formula	case	method	shortest bond from adsorbate Ta to surface Pd [Å]
Ta(NtBu)(NEt2)3 adsorbed on bare Pd(111)	coverage 0.61 per nm², intact	rev-vdW-DF2	2.79